Simulation summary

| Compound | Space group | System | Theory | Remark | Result |
|---|---|---|---|---|---|
| cubic BeTe | No. 216 | carriers: both | PBEsol, with HSE06's band energies | - | best-axis electron mobility from a full-matrix-element calculation 430 cm²/Vs; n-type weighted mobility μn(md*/m0)^(3/2) 410 cm²/Vs; electron momentum relaxation time 89 fs; absolute value of the Seebeck coefficient S at n = 10¹⁸ cm⁻³ (n-type, same model) 430 μV K⁻¹; relative contribution of acoustic phonons to the resistivity for conduction electrons, to the nearest 5 per cent 35 %; DOS effective mass m*d of electrons with HSE06 band energies 0.98 m_e |
| trigonal Al4C3 | No. 164 | carriers: electrons | PBEsol, with HSE06's band energies | - | best-axis electron mobility from a full-matrix-element calculation 880 cm²/Vs; μe ⊥ c (tetragonal, trigonal or hexagonal) 770 cm²/Vs; c-axis electron mobility (tetragonal, trigonal or hexagonal) 880 cm²/Vs; n-type weighted mobility μn(md*/m0)^(3/2) 360 cm²/Vs; electron momentum relaxation time 120 fs; absolute value of the Seebeck coefficient S at n = 10¹⁸ cm⁻³ (n-type, same model) 370 μV K⁻¹ |
| chalcopyrite CuAlS2 | I-42d | carriers: electrons | PBEsol, with HSE06's band energies | - | best-axis electron mobility from a full-matrix-element calculation 550 cm²/Vs; μe ⊥ c (tetragonal, trigonal or hexagonal) 550 cm²/Vs; c-axis electron mobility (tetragonal, trigonal or hexagonal) 430 cm²/Vs; n-type weighted mobility μn(md*/m0)^(3/2) 67 cm²/Vs; electron momentum relaxation time 80 fs; absolute value of the Seebeck coefficient S at n = 10¹⁸ cm⁻³ (n-type, same model) 290 μV K⁻¹ |
| WMoS4 | Pmma | carriers: electrons | PBEsol, with HSE06's band energies | not converged | best-axis electron mobility from a full-matrix-element calculation 46 cm²/Vs |
| rhombohedral YTlS2 | No. 166 | carriers: both | PBEsol, with HSE06's band energies | - | best-axis electron mobility from a full-matrix-element calculation 19 cm²/Vs; μe ⊥ c (tetragonal, trigonal or hexagonal) 14 cm²/Vs; c-axis electron mobility (tetragonal, trigonal or hexagonal) 19 cm²/Vs; n-type weighted mobility μn(md*/m0)^(3/2) 49 cm²/Vs; electron momentum relaxation time 8 fs; absolute value of the Seebeck coefficient S at n = 10¹⁸ cm⁻³ (n-type, same model) 550 μV K⁻¹ |
| cubic Hf3N4 | I-43d | carriers: electrons | PBEsol, with HSE06's band energies | - | best-axis electron mobility from a full-matrix-element calculation 400 cm²/Vs; n-type weighted mobility μn(md*/m0)^(3/2) 210 cm²/Vs; electron momentum relaxation time 96 fs; absolute value of the Seebeck coefficient S at n = 10¹⁸ cm⁻³ (n-type, same model) 380 μV K⁻¹; relative contribution of acoustic phonons to the resistivity for conduction electrons, to the nearest 5 per cent 10 %; DOS effective mass m*d of electrons with HSE06 band energies 0.65 m_e |
| tetragonal SnAl2ZnAs4 | No. 82 | carriers: electrons | PBEsol, with HSE06's band energies | - | best-axis electron mobility from a full-matrix-element calculation 1800 cm²/Vs; μe ⊥ c (tetragonal, trigonal or hexagonal) 1800 cm²/Vs; n-type weighted mobility μn(md*/m0)^(3/2) 360 cm²/Vs; electron momentum relaxation time 180 fs; absolute value of the Seebeck coefficient S at n = 10¹⁸ cm⁻³ (n-type, same model) 320 μV K⁻¹; DOS effective mass m*d of electrons with HSE06 band energies 0.35 m_e |
| 3R-WSe2 | R3m | carriers: electrons | PBEsol, with HSE06's band energies | not converged | best-axis electron mobility from a full-matrix-element calculation 920 cm²/Vs; μe ⊥ c (tetragonal, trigonal or hexagonal) 890 cm²/Vs; c-axis electron mobility (tetragonal, trigonal or hexagonal) 920 cm²/Vs; weighted mobility of electrons 1000 cm²/Vs; electron momentum relaxation time 250 fs |
| famatinite-type Ga3InN4 | - | carriers: electrons | PBEsol, with HSE06's band energies | - | best-axis electron mobility from a full-matrix-element calculation 2500 cm²/Vs; μe ⊥ c (tetragonal, trigonal or hexagonal) 2500 cm²/Vs; c-axis electron mobility (tetragonal, trigonal or hexagonal) 2300 cm²/Vs; n-type weighted mobility μn(md*/m0)^(3/2) 160 cm²/Vs; electron momentum relaxation time 230 fs; absolute value of the Seebeck coefficient S at n = 10¹⁸ cm⁻³ (n-type, same model) 220 μV K⁻¹ |
| trigonal BiMg2BaSb | No. 156 | carriers: electrons | PBEsol, with HSE06's band energies | - | best-axis electron mobility from a full-matrix-element calculation 140 cm²/Vs; μe ⊥ c (tetragonal, trigonal or hexagonal) 140 cm²/Vs; c-axis electron mobility (tetragonal, trigonal or hexagonal) 37 cm²/Vs; n-type weighted mobility μn(md*/m0)^(3/2) 140 cm²/Vs; electron momentum relaxation time 21 fs; absolute value of the Seebeck coefficient S at n = 10¹⁸ cm⁻³ (n-type, same model) 490 μV K⁻¹ |
| trigonal Ag3YTe3 | No. 162 | carriers: electrons | PBEsol, with HSE06's band energies | not converged | best-axis electron mobility from a full-matrix-element calculation 300 cm²/Vs; c-axis electron mobility (tetragonal, trigonal or hexagonal) 300 cm²/Vs; n-type weighted mobility μn(md*/m0)^(3/2) 30 cm²/Vs; electron momentum relaxation time 35 fs; absolute value of the Seebeck coefficient S at n = 10¹⁸ cm⁻³ (n-type, same model) 310 μV K⁻¹; DOS effective mass m*d of electrons with HSE06 band energies 0.30 m_e |
| BeP2 | C2/c | carriers: electrons | PBEsol, with HSE06's band energies | - | best-axis electron mobility from a full-matrix-element calculation 560 cm²/Vs; n-type weighted mobility μn(md*/m0)^(3/2) 710 cm²/Vs; electron momentum relaxation time 120 fs; absolute value of the Seebeck coefficient S at n = 10¹⁸ cm⁻³ (n-type, same model) 460 μV K⁻¹; relative contribution of acoustic phonons to the resistivity for conduction electrons, to the nearest 5 per cent 20 %; DOS effective mass m*d of electrons with HSE06 band energies 1.33 m_e |
| spinel Ga2ZnO4 | - | carriers: electrons | PBEsol, with HSE06's band energies | - | best-axis electron mobility from a full-matrix-element calculation 370 cm²/Vs; n-type weighted mobility μn(md*/m0)^(3/2) 54 cm²/Vs; electron momentum relaxation time 61 fs; absolute value of the Seebeck coefficient S at n = 10¹⁸ cm⁻³ (n-type, same model) 280 μV K⁻¹; relative contribution of acoustic phonons to the resistivity for conduction electrons, to the nearest 5 per cent 0.00 %; DOS effective mass m*d of electrons with HSE06 band energies 0.28 m_e |
| tetragonal Zn3CdTe4 | No. 121 | carriers: electrons | PBEsol, with HSE06's band energies | - | best-axis electron mobility from a full-matrix-element calculation 1300 cm²/Vs; μe ⊥ c (tetragonal, trigonal or hexagonal) 1300 cm²/Vs; c-axis electron mobility (tetragonal, trigonal or hexagonal) 1300 cm²/Vs; n-type weighted mobility μn(md*/m0)^(3/2) 49 cm²/Vs; electron momentum relaxation time 89 fs; absolute value of the Seebeck coefficient S at n = 10¹⁸ cm⁻³ (n-type, same model) 200 μV K⁻¹ |
| tetragonal GaZn2AgSe4 | No. 82 | carriers: electrons | PBEsol, with HSE06's band energies | - | best-axis electron mobility from a full-matrix-element calculation 1200 cm²/Vs; μe ⊥ c (tetragonal, trigonal or hexagonal) 1200 cm²/Vs; c-axis electron mobility (tetragonal, trigonal or hexagonal) 1100 cm²/Vs; n-type weighted mobility μn(md*/m0)^(3/2) 52 cm²/Vs; electron momentum relaxation time 91 fs; absolute value of the Seebeck coefficient S at n = 10¹⁸ cm⁻³ (n-type, same model) 200 μV K⁻¹ |
| cubic GaIrNbLi | No. 216 | carriers: electrons | PBEsol, with HSE06's band energies | - | best-axis electron mobility from a full-matrix-element calculation 550 cm²/Vs; n-type weighted mobility μn(md*/m0)^(3/2) 350 cm²/Vs; electron momentum relaxation time 110 fs; absolute value of the Seebeck coefficient S at n = 10¹⁸ cm⁻³ (n-type, same model) 410 μV K⁻¹; relative contribution of acoustic phonons to the resistivity for conduction electrons, to the nearest 5 per cent 0.00 %; DOS effective mass m*d of electrons with HSE06 band energies 0.74 m_e |